Computed values

Task: estimate the RPBE//r²SCAN+rVV10 result for GaN(0001) with 75% of the surface Ga atoms terminated by OH and 25% by H$_{2}$O, after adsorption of 5.7 HF/nm² (periodic surface cell, 1.05 nm² in area) (remark: a rebuilt layer, which a real surface needn't reach; the polar slab has an unscreened field; the starting surface has a lower form).
Answer: change in vacuum level on surface modification, aligned to the potential in the slab interior 0.79 eV